Computed values

Rb4O8ICl3 (Imm2) / BLYP (remark: doubtful: it includes the strain energy of another functional's geometry) / E_mix (ref. RbO2Cl and RbO2I, both Cmcm): 9.541 meV/atom